Simulation summary

2H-WSe2 [P63/mmc], N on Se's site, 2H polytype, at the measured lattice, charge -1, C3v symmetry, local vibrational mode: the 2nd highest of 3, mainly a stretch of W-N, degenerate by DFT (r2SCAN) → isotope shift of the harmonic wavenumber (¹⁵N in place of ¹⁴N at the defect's N) -18.6 cm-1
ZnO, Si_Zn–Mg_Zn, charge +2, Cs symmetry, local vibrational mode: the 5th highest of 9 found about its light atoms by DFT (r2SCAN) (remark: its lab check passed, but had no case like this; further local modes may be missing; may lie within the host's longitudinal optical band) → isotope shift of the harmonic wavenumber (²⁶Mg in place of ²⁴Mg at the defect's Mg) -5.8 cm-1
Si₂N₂O [Cmc2₁, orthorhombic], P_Si–P_Si, charge 0, C1 symmetry, local vibrational mode: the highest of 2, mainly a stretch of N-P by DFT (r2SCAN) (remark: its lab check passed, but had no case like this) → isotope shift of the harmonic wavenumber (¹⁵N in place of ¹⁴N at an N 1.53 Å from the defect's P) -32.0 cm-1
hexagonal La₂O₃ [P-3m1, trigonal], Si_La–N_O, charge +2, at a 4-fold site of O, C1 symmetry, local vibrational mode: the highest of 5, shared by the defect's N and Si by DFT (r2SCAN) (remark: its lab check passed, but had no case like this) → isotope shift of the harmonic wavenumber (³⁰Si in place of ²⁸Si at the defect's Si) -13.7 cm-1, isotope shift of the harmonic wavenumber (¹⁵N in place of ¹⁴N at the defect's N) -0.4 cm-1, isotope shift of the harmonic wavenumber (¹⁸O in place of ¹⁶O at an O 1.65 Å from the defect's Si) -16.1 cm-1
cubic Y₂O₃ [Ia-3, cubic], Si_Y–Ca_Y, charge 0, C1 symmetry, local vibrational mode: the highest of 4, mainly a stretch of O-Si by DFT (r2SCAN) (remark: its lab check passed, but had no case like this) → isotope shift of the harmonic wavenumber (³⁰Si in place of ²⁸Si at the defect's Si) -12.7 cm-1, isotope shift of the harmonic wavenumber (¹⁸O in place of ¹⁶O at an O 1.67 Å from the defect's Si) -14.3 cm-1
ZrSiO₄ [I4₁/amd, tetragonal], Hᵢ–Vac_Zr, charge -1, C1 symmetry, local vibrational mode: the 2nd highest of 3, mainly a stretch of Si-O, in a phonon gap by DFT (r2SCAN) (remark: its lab check passed, but had no case like this) → isotope shift of the harmonic wavenumber (¹⁸O in place of ¹⁶O at the defect's O) -25.2 cm-1, isotope shift of the harmonic wavenumber (³⁰Si in place of ²⁸Si at a Si 1.71 Å from the defect's O) -6.7 cm-1
monoclinic ZrO₂ [P2₁/c, monoclinic], Si_Zr–Hf_Zr, charge 0, C1 symmetry, local vibrational mode: the 2nd highest of 3 by DFT (r2SCAN) (remark: its lab check passed, but had no case like this; the structure may be metastable in r2SCAN; may lie within the host's longitudinal optical band) → isotope shift of the harmonic wavenumber (³⁰Si in place of ²⁸Si at the defect's Si) -4.8 cm-1
zinc-blende ZnS [F-43m], vacancy of S next to interstitial H, charge -1, C2v symmetry, local vibrational mode: the 3rd highest of 3, a bend or wag of H across its bonds to Zn and Zn by DFT (r2SCAN) (remark: the cell may be too small) → isotope shift of the harmonic wavenumber (D in place of the defect's H) -162.4 cm-1, harmonic H/D wavenumber ratio (D in place of the defect's H) 1.369
4H-SiC, Fᵢ–Be_Si, 4H polytype, charge -1, C1 symmetry, local vibrational mode: the 5th highest of 5, mainly a stretch of C-Be, in a phonon gap by DFT (r2SCAN) (remark: its lab check passed, but had no case like this) → isotope shift of the harmonic wavenumber (¹³C in place of ¹²C at a C 1.87 Å from the defect's Be) -16.3 cm-1
β-Ga2O3 [C2/m], Si on Ga's site next to interstitial O, charge +1, at a 4-fold site of Ga and a 3-fold site of O, Cs symmetry, local vibrational mode: the highest of 5, mainly a stretch of O-O by DFT (r2SCAN) (remark: its lab check passed, but had no case like this) → isotope shift of the harmonic wavenumber (³⁰Si in place of ²⁸Si at the defect's Si) -0.7 cm-1, isotope shift of the harmonic wavenumber (¹⁸O in place of ¹⁶O at the defect's O) -26.7 cm-1, isotope shift of the harmonic wavenumber (¹⁸O in place of ¹⁶O at an O 1.43 Å from the defect's O) -29.2 cm-1
GaN, Nᵢ–P_N, charge -1, C1 symmetry, local vibrational mode: the 2nd highest of 3 found about its light atoms, in a phonon gap by DFT (r2SCAN) (remark: its lab check passed, but had no case like this) → isotope shift of the harmonic wavenumber (¹⁵N in place of ¹⁴N at the defect's N) -7.1 cm-1
tungstenite (WS₂) [P6₃/mmc, hexagonal], Vac_W–C_S, 2H polytype, at the measured lattice, charge 0, C1 symmetry, local vibrational mode: the 2nd highest of 6, mainly a stretch of S-C by DFT (r2SCAN) → isotope shift of the harmonic wavenumber (¹³C in place of ¹²C at the defect's C) -25.0 cm-1, isotope shift of the harmonic wavenumber (³⁴S in place of ³²S at an S 1.79 Å from the defect's C) -3.1 cm-1